When the reaction Si-O + HF → Si-F + H-O of one molecule with one Si-O bond in CaMgSi2O6 with an amorphous structure (one typical bond, r(Si–O) = 1.67 Å, CN(attacked Si) = 4 O, CN(leaving O) = 2 Si + 1 Ca, θ at O = 88°, 111° relative to the bond) is calculated with r2SCAN on r2SCAN+rVV10 geometries (remark: the same calculation in r2SCAN+rVV10 missed its lab check on reaction energies; a learned potential made the glass; other bonds change too; the search is unsure in glasses with a metal), the reaction energy relative to the gas-phase molecule and the pristine glass (negative = exothermic) is -0.17 eV.

We ran PBEsol on the band of the W-O stretch of O bonded to Mo and three W (mixed with the antisymmetric W-O stretch of O bonded to Mo and three W; antisymmetric Mo-O stretch of O bonded to Mo and three W; the 3rd highest in wavenumber of 3 such; one mode per cell) at the reacting site after the step MoO2Cl* → MoO2* + Cl* (earlier: MoO2Cl2 dissociates at its bond to Cl) on pristine W(110) (cell area 1.1 nm²) (remark: other bonds also changed, which the equation doesn't show; the product may have lower forms) and found that its average length of the stretching bonds is 2.161 Å.